DFT results

crystal	space group	functional	bulk modulus [GPa]
orthorhombic HfPb2GeO8	Cmmm	PET-OMAD-S (machine-learned potential)	168
rhombohedral NaRuPb2O6	R3	MACE-MPA-0 (machine-learned potential)	49
tetragonal PtPd2Li	P4/mmm	PET-MAD-S 1.6 (machine-learned potential)	143
BaCa3Te4	Cmmm	PBEsol	38
tetragonal TaTi2Al4	I4/mmm	PET-OMAD-S (machine-learned potential)	118
trigonal Ti5VC6	P-3m1	PET-OMat-S (machine-learned potential)	252
orthorhombic Mg5TiSn2	C222	PBEsol	55
monoclinic Rb4K4Se3S	Pm	PBEsol	18
monoclinic Pd3Sn4	C2/m	MACE-MPA-0 (machine-learned potential)	85
hexagonal LiHfNO	P-6m2	PET-MAD-S 1.6 (machine-learned potential)	171
hexagonal Rb2Zn2AsSb	P-6m2	PET-OMat-S (machine-learned potential)	25
tetragonal ordered IrIn0.5Ga0.5	P4/mmm	PBEsol	219
trigonal MgHg7SSe7	P3m1	PET-OMAD-S (machine-learned potential)	50
trigonal In6N5P	P31m	PET-MAD-S 1.6+D3(BJ) (machine-learned potential)	124
AgMg2AlO4	I-42m	PBEsol	124
rhombohedral InB3P3Sb	R3m	PBEsol	101